Computed values

According to r2SCAN, LaNiAs (I4$_1$md) has a mean La Bader volume of 21.5 Å3, a mean Ni Bader volume of 16.6 Å3 and a mean As Bader volume of 23.4 Å3. At the r2SCAN+rVV10 level, Ba2CeCu2Te5 (#12) shows a mean Ba Bader volume of 28.0 Å3, a mean Ce Bader volume of 21.4 Å3, a mean Cu Bader volume of 16.2 Å3 and a mean Te Bader volume of 40.6 Å3. At the r2SCAN level, Y$_4$PdSe$_2$S (P2/m) shows a mean Y Bader volume of 15.9 Å3, a mean Pd Bader volume of 32.9 Å3, a mean Se Bader volume of 31.9 Å3 and a mean S Bader volume of 28.1 Å3. At the r2SCAN+rVV10 level, Ca$_3$GdSb$_3$ (Cc) shows a mean Ca Bader volume of 15.2 Å3, a mean Gd Bader volume of 20.3 Å3 and a mean Sb Bader volume of 47.2 Å3. According to r2SCAN, Ca$_2$Au$_5$Ga$_3$ (Cmc2$_1$) has a mean Ca Bader volume of 13.2 Å3, a mean Au Bader volume of 24.7 Å3 and a mean Ga Bader volume of 15.8 Å3. At the r2SCAN level, Ba$_7$Sn(BO$_3$)$_6$ (R$\bar{3}$) shows a mean Ba Bader volume of 24.1 Å3, a mean Sn Bader volume of 10.1 Å3, a mean B Bader volume of 1.7 Å3 and a mean O Bader volume of 16.0 Å3. At the r2SCAN+rVV10 level, K$_2$Zn$_2$CrSe$_4$ (C2/m) shows a mean K Bader volume of 21.0 Å3, a mean Zn Bader volume of 13.8 Å3, a mean Cr Bader volume of 14.1 Å3 and a mean Se Bader volume of 33.9 Å3. According to r2SCAN, Ca$_3$PaPu$_2$N$_6$ (C2/m) has a mean Ca Bader volume of 12.5 Å3, a mean Pa Bader volume of 16.7 Å3, a mean Pu Bader volume of 17.5 Å3 and a mean N Bader volume of 15.9 Å3. At the r2SCAN level, ScNi$_4$Al$_8$ (I4/mmm) shows a mean Sc Bader volume of 11.5 Å3, a mean Ni Bader volume of 21.3 Å3 and a mean Al Bader volume of 10.3 Å3. At the r2SCAN+rVV10 level, C$_{15}$H$_{10}$Cl$_2$N$_2$O$_2$ (P$\bar{1}$) shows a mean C Bader volume of 10.1 Å3, a mean H Bader volume of 6.3 Å3, a mean O Bader volume of 17.3 Å3, a mean N Bader volume of 12.3 Å3 and a mean Cl Bader volume of 30.0 Å3. At the r2SCAN level, Y$_2$RhAl$_8$ (P4/mmm) shows a mean Y Bader volume of 15.5 Å3, a mean Rh Bader volume of 36.8 Å3 and a mean Al Bader volume of 16.8 Å3. According to r2SCAN, RaSiN2 (Cmce) has a mean Ra Bader volume of 26.9 Å3, a mean Si Bader volume of 3.3 Å3 and a mean N Bader volume of 17.2 Å3. At the r2SCAN+rVV10 level, Fr2PdP (Amm2) shows a mean Fr Bader volume of 40.8 Å3, a mean Pd Bader volume of 27.3 Å3 and a mean P Bader volume of 33.6 Å3. According to r2SCAN, Pd$_4$SiAs (Pnma) has a mean Pd Bader volume of 15.9 Å3, a mean Si Bader volume of 10.1 Å3 and a mean As Bader volume of 15.8 Å3. At the r2SCAN level, RbK2CdH5 (I4/mcm) shows a mean Rb Bader volume of 29.3 Å3, a mean K Bader volume of 22.5 Å3, a mean Cd Bader volume of 25.0 Å3 and a mean H Bader volume of 15.1 Å3. According to r2SCAN, Mg$_2$CrTiN$_4$ (P2/m) has a mean Mg Bader volume of 4.5 Å3, a mean Cr Bader volume of 7.5 Å3, a mean Ti Bader volume of 7.1 Å3 and a mean N Bader volume of 13.0 Å3. At the r2SCAN+U level, FeGa$_2$SnO$_6$ (P1) shows a mean Fe Bader volume of 9.6 Å3, a mean Ga Bader volume of 7.3 Å3, a mean Sn Bader volume of 10.1 Å3 and a mean O Bader volume of 12.0 Å3. At the r2SCAN level, Nb$_5$O$_{12}$F (Pmma) shows a mean Nb Bader volume of 8.9 Å3, a mean O Bader volume of 13.3 Å3 and a mean F Bader volume of 13.7 Å3. At the r2SCAN level, Y$_2$NiIr$_3$ (R$\bar{3}$m) shows a mean Y Bader volume of 13.9 Å3, a mean Ni Bader volume of 13.0 Å3 and a mean Ir Bader volume of 20.6 Å3. According to r2SCAN, YAg$_2$Sn$_2$ (I4/mmm) has a mean Y Bader volume of 18.8 Å3, a mean Ag Bader volume of 21.4 Å3 and a mean Sn Bader volume of 27.6 Å3. According to r2SCAN+rVV10, K$_3$Cr$_2$P$_3$S$_{12}$ (P2$_1$/c) has a mean K Bader volume of 22.3 Å3, a mean Cr Bader volume of 9.8 Å3, a mean P Bader volume of 10.1 Å3 and a mean S Bader volume of 31.3 Å3. At the r2SCAN level, orthorhombic perovskite calcium zirconium sulfide shows a mean Ca Bader volume of 13.6 Å3, a mean Zr Bader volume of 12.4 Å3 and a mean S Bader volume of 28.4 Å3. According to r2SCAN, Y$_3$Cr$_8$Al$_{28}$ (C2/m) has a mean Y Bader volume of 16.1 Å3, a mean Cr Bader volume of 17.1 Å3 and a mean Al Bader volume of 16.1 Å3. At the r2SCAN level, CrFe$_2$Rh (Pmm2) shows a mean Cr Bader volume of 10.7 Å3, a mean Fe Bader volume of 12.0 Å3 and a mean Rh Bader volume of 16.8 Å3. At the r2SCAN+U+rVV10 level, MoC4O4F6 (P-1) shows a mean Mo Bader volume of 15.7 Å3, a mean C Bader volume of 3.8 Å3, a mean O Bader volume of 15.8 Å3 and a mean F Bader volume of 14.6 Å3. According to r2SCAN, europium(II,III) sulfide (I$\bar{4}$3d) has a mean Eu Bader volume of 17.8 Å3 and a mean S Bader volume of 26.1 Å3. At the r2SCAN+rVV10 level, ordered NbTe$_{1.5}$S$_{0.5}$ (P3m1) shows a mean Nb Bader volume of 15.2 Å3, a mean Te Bader volume of 32.7 Å3 and a mean S Bader volume of 25.2 Å3. At the r2SCAN level, SrGa$_2$Sn$_4$ (Cmmm) shows a mean Sr Bader volume of 20.6 Å3, a mean Ga Bader volume of 24.9 Å3 and a mean Sn Bader volume of 30.5 Å3. At the r2SCAN level, Y$_4$Ir$_2$In$_5$ (P2/m) shows a mean Y Bader volume of 16.2 Å3, a mean Ir Bader volume of 26.4 Å3 and a mean In Bader volume of 29.9 Å3. At the r2SCAN+rVV10 level, AgSb$_6$Te$_{10}$ (R$\bar{3}$m) shows a mean Ag Bader volume of 20.1 Å3, a mean Sb Bader volume of 25.4 Å3 and a mean Te Bader volume of 36.5 Å3. At the r2SCAN level, Sr2IO6 (P4/mnc) shows a mean Sr Bader volume of 17.1 Å3, a mean I Bader volume of 8.1 Å3 and a mean O Bader volume of 15.2 Å3. According to r2SCAN+rVV10, Rb2TlBr5 (I4mm) has a mean Rb Bader volume of 30.9 Å3, a mean Tl Bader volume of 21.7 Å3 and a mean Br Bader volume of 40.6 Å3.